Simulation summary

freestanding HfO2 membrane with (110) faces and 6 cation layers, derived from the tetragonal P42/nmc polymorph, indices w.r.t. 3.6×3.6×5.2 Å cell, O swapped for 2 F on both sides, 1× per side per 26 Å² by one-shot HSE06 on r2SCAN+rVV10 orbitals and geometries (remark: not checked against measurements; it may have no barrier to the lower form; only metastable) => surface energy (mean of both faces, relative to the crystal and free HF and H2O at 0 K) 0.32 J/m^2, E_rel w.r.t. bulk monoclinic P21/c, HF(g) and H2O(g) at 0 K 242.1 meV per cation
m-Hf0.5Zr0.5O2 (011) slab in vacuum (P21/c, 8 cation layers), hafnium planes alternating with zirconium planes, each surface carrying 3 NH in place of 3 O per 38 Å² cell by PBEsol on r2SCAN+rVV10 geometries (remark: not checked against measurements) => surface energy (mean of both faces, relative to the crystal and free NH3 and H2O at 0 K) 2.68 J/m^2, E_rel w.r.t. bulk monoclinic P21/c, NH3(g) and H2O(g) at 0 K 784.8 meV per cation, reaction energy ΔE per replacement of O with NH on the pristine film, consuming NH3 and releasing H2O (negative if favourable) 0.874 eV
m-ZrO2 (001) slab in vacuum (P21/c, 6 cation layers), 1 O removed per 27 Å² of each surface, with 2 Cl added in place of each by LDA on r2SCAN+rVV10 geometries (remark: not checked against measurements) => surface energy (mean of both faces, relative to the crystal and free HCl and H2O at 0 K) 0.59 J/m^2, E_rel w.r.t. bulk monoclinic P21/c, HCl(g) and H2O(g) at 0 K 165.1 meV per cation, substitution energy per O replaced with 2 Cl, relative to the clean slab, with HCl as reactant and H2O as by-product (negative if exothermic) -2.092 eV, magnitude of the vacuum-level step across the film 0.00 eV